{"formula": "tetragonal CoPd2F6", "sg": "No. 136", "xc": "r2SCAN+U", "density [g/cm³]": 5.37, "energy above competing phases [meV/atom]": 12}